K2PuTa2O7 [I4/mmm]
functional: r2SCAN+U
calculated E_gap: 0.00 eV

Mg2InAlF8 [C2/m]
functional: r2SCAN
elastic modulus c44: 29.9 GPa
elastic modulus c55: 28.3 GPa
elastic modulus c66: 19.9 GPa
elastic modulus c15: 1.0 GPa
elastic modulus c25: -23.1 GPa
elastic modulus c35: -21.6 GPa

YMgCu2 [Fm-3m]
functional: r2SCAN
real permittivity ε′ at 633 nm: -8.7
absorptive part ε2 of the complex permittivity for 633 nm light: 6.1

Sc3CoGe2 [Pnma]
functional: r2SCAN
3d-projected local density of states at the Fermi level per eV per scandium atom: 0.49
3d-projected local density of states at the Fermi level per eV per cobalt atom: 0.54
4s-projected local density of states at the Fermi level per eV per germanium atom: 0.006
4p-projected local density of states at the Fermi level per eV per germanium atom: 0.17

C7H4N2O2Se [P2_1]
functional: r2SCAN with spin–orbit coupling
valence-band spin splitting: 0.00 meV
spin-splitting energy ΔE (CB): 0.00 meV

Ni7Pt3 [Pmm2]
functional: r2SCAN
3d-projected local density of states at the Fermi level per eV per nickel atom: 1.14
5d-projected local density of states at the Fermi level per eV per platinum atom: 0.61

Mg2RhZn6 [P4_2/mnm]
functional: r2SCAN
real permittivity ε′ at 633 nm: -15
absorptive part ε2 of the complex permittivity for 633 nm light: 22

alpha-potassium octahydrotriborate
functional: r2SCAN shifted to the HSE06 gap
n∞: 1.60
high-frequency relative permittivity: 2.57
refractive index at 589 nm: 1.62
optical anisotropy Δn in the long-wavelength limit: 0.083
double refraction for 589 nm light: 0.089
Abbe number (νd): 48